Calculated properties

Formula & Space group & Case & Theory & Remark & Defect formation energy ΔH_D,q (q = +1, E_F = E_V) [eV] & Defect formation energy ΔH_D,q (q = 0, E_F = E_V) [eV] \\
\hline
orthorhombic LiTaO3 & Pnma, #62 & point defect Mg(Li), at the chemical potential limit most favorable to the defect & r²SCAN with HSE06 band edges & further charges may be stable & -3.48 & 0.75 \\